First-principles data

monoclinic LiPaS4Tl in P2_1/m, monoclinic was studied in r²SCAN, where its enthalpy of formation equals -1.3 eV atom⁻¹.